DFT results

When substitutional mercury on the gold site in BaAu3Ga2 [P6/mmm, #191] (on 1 of 18 sublattice sites) is calculated with r2SCAN meta-GGA, the substitution energy is 0.6 eV.
We ran r2SCAN+D3(BJ) on As substituting for O (site 6 of 6) in Sr4Hf3ZrO12 [P-1] (1 in 24) (remark: doubtful: it includes the strain energy of another functional's geometry) and found that its substitution energy is 8.6 eV.